Computed values

## SrMgAg₂ [R3̄m, no. 166]
r²SCAN results
remark: metallic, and in good metals electrons carry most of the heat
electronic thermal conductivity by Wiedemann Franz at 300 K: 83 W/(m K)
bulk over shear modulus: 2.04
longitudinal sound speed: 3.43 km/s
transverse sound speed: 1.87 km/s
mean sound speed: 2.08 km/s
Debye temperature: 209 K
minimum lattice thermal conductivity: 0.45 W/(m K)

## YRhGe₂ [Immm, no. 71]
r²SCAN results
remark: metallic, and in good metals electrons carry most of the heat
electronic thermal conductivity by Wiedemann Franz at 300 K: 20 W/(m K)
bulk over shear modulus: 2.24
longitudinal sound speed: 5.12 km/s
transverse sound speed: 2.71 km/s
mean sound speed: 3.03 km/s
Debye temperature: 339 K
minimum lattice thermal conductivity: 0.83 W/(m K)